Computed values

We ran PBE on AgSbS2 (space group R3m) and found that its lowest Γ-point phonon frequency excluding acoustic modes (imaginary reported as negative) is 26.08 cm-1.
We ran PET-OMAD-S+D3(BJ) (machine-learned potential) on Hg7S4Se3 (space group R3m) and found that its lowest Γ-point phonon frequency excluding acoustic modes (imaginary reported as negative) is 11.87 cm-1.
We ran MEAM (force field) on B2 cobalt aluminide (space group Pm-3m) (+2.25% strain applied along the [001] axis) and found that its lowest Γ-point phonon frequency excluding acoustic modes (imaginary reported as negative) is 285.8 cm-1.
When Ga4P3As (space group Amm2) (+0.75% strain applied along the [100] axis) is calculated with PBEsol, the lowest Γ-point phonon frequency excluding acoustic modes (imaginary reported as negative) is 66.19 cm-1.